Simulation summary

formula; system; functional; remark; ⁷¹Ga C_Q [MHz]; η (EFG)
low-density amorphous InGaZnO₄ (5.53 g/cm³); "Ga atom (bonded to 4 O; 3.10 Å from the defect) at interstitial H (charge -1; as a hydroxyl; nearest metals In at 2.6 Å, Ga at 2.6 Å, Ga at 3.1 Å, In at 3.3 Å and Ga at 3.4 Å)"; r²SCAN; "such values missed their lab check; a learned potential made the glass; metals trap two of the electrons, and in HSE06 such forms are almost never as stable as charge +1"; 25.0; 0.53